Calculated properties

Formula, Space group, System, Theory, Remark, Result
antifluorite magnesium silicide, -, Li-for-Mg substitution (LiMg), r²SCAN with HSE06 band edges, -, transition level above valence band (0/-1) 0.03 eV; transition level below conduction band (0/-1) 0.54 eV
MoO3-II, P21/m, "S on O's site, site 2e at 0.6 0.25 0.18", HSE06, -, transition level above valence band (+4/+3) 1.59 eV; transition level below conduction band (+4/+3) 1.95 eV; transition level above valence band (0/-1) 2.87 eV; transition level below conduction band (0/-1) 0.67 eV
Ca2Pt3O8, R-3m, "O vacancy, site 6c at 0 0 0.1", HSE06, further charges may be stable, transition level above valence band (0/-1) 1.57 eV; transition level below conduction band (0/-1) 1.34 eV; transition level above valence band (-1/-2) 1.91 eV; transition level below conduction band (-1/-2) 1.00 eV
c-boron nitride, -, Mg-for-B substitution (MgB), HSE06, -, transition level above valence band (+1/0) 0.07 eV; transition level below conduction band (+1/0) 5.72 eV; transition level above valence band (0/-1) 0.62 eV; transition level below conduction band (0/-1) 5.18 eV
theta-alumina, -, Si–Si complex (SiAl–SiAl), PBE0, -, transition level above valence band (+2/0) 5.67 eV; transition level above valence band (0/-2) 6.66 eV
2H-MoS2, P63/mmc, N on S's site next to a vacancy of Mo, r²SCAN, N_S–v_Mo(-1) can rearrange into a lower defect; the host may rearrange around N_S–v_Mo(-2); N_S–v_Mo can rearrange into a lower defect, transition level above valence band (-1/-2) 0.39 eV
tetragonal zircon BiVO4, I41/amd, interstitial H, DD-RSH-CAM, further charges may be stable, transition level above valence band (+1/0) 2.20 eV; transition level below conduction band (+1/0) 2.48 eV
monoclinic Cu2 Hf1 Te3, "C2/m, #12", "N-for-Te substitution (NTe), crystallographic site 4i, (x, y, z) = (0.08, 0, 0.82)", HSE06, -, transition level above valence band (0/-1) 0.02 eV; transition level below conduction band (0/-1) 0.53 eV